DFT results

1. intermetallic Fe7Pt8Ni [Cmmm], -2% biaxial strain parallel to (001): PBEsol longest distance from Pt to its first shell of neighbours 2.723 Å, strain normal to the (001) plane 1.479 %
2. HfPtS4 [P2/m], -0.75% biaxial strain in the (100) plane: PBE+D3(BJ) longest distance from Pt to its first shell of neighbours 2.442 Å, strain normal to the (100) plane 0.655 %
3. Pt2Ni2GeSi3 [Pm], uniaxial strain ∥ [100]: -1%: PBEsol longest distance from Pt to its first shell of neighbours 2.862 Å, mean transverse strain 0.360 %
4. Pt2GeSi [Pmc21], -0.8% uniaxial strain along [100]: PBEsol longest distance from Pt to its first shell of neighbours 2.952 Å, mean transverse strain 0.291 %
5. intermetallic PtAgCu2 [P2/m], +1% biaxial strain parallel to (001): PBEsol longest distance from Pt to its first shell of neighbours 2.792 Å, strain normal to the (001) plane -0.824 %
6. PtNi3Ti2Si2 (platinum nickel titanium silicide) [Pm], uniaxial strain ∥ [001]: +2.4%: PBE longest distance from Pt to its first shell of neighbours 2.973 Å, mean transverse strain -0.848 %
7. intermetallic Fe3Co3Pt2 [Pmmm], uniaxial strain ∥ [100]: +0.75%: PBEsol longest distance from Pt to its first shell of neighbours 2.593 Å
8. TiPt3Si4 (titanium platinum silicide) [Pm], +1.5% biaxial strain parallel to (001): PBE longest distance from Pt to its first shell of neighbours 3.055 Å, strain normal to the (001) plane -1.546 %